compound; space group; method; remark; electron effective mass [m_e]
Ag₂ZrCl₆; R3̄; rVV10; -; 1.47
NaKZnS2; P3m1; PBEsol; doubtful: the gap is so narrow that the bands may be inverted; 0.11
In₂SeI₄; I4/mmm; LDA (VWN); -; 0.42
MgZnSiS₄; Imma; PBEsol; -; 0.18